Computed values

crystal & case & functional & remark & E$_{seg}$ vs. substitutional solute in bulk Mo (E$_{seg}$ < 0: segregation favored) [eV] \\
\hline
sulfur solute at the Σ3[1$\bar{1}$0](112) symmetrical tilt grain boundary in body-centered cubic molybdenum & one solute per 0.73 nm² of GB, occupying the most loosely packed Mo site & DFT-r2SCAN & this method missed its lab check & -0.26 \\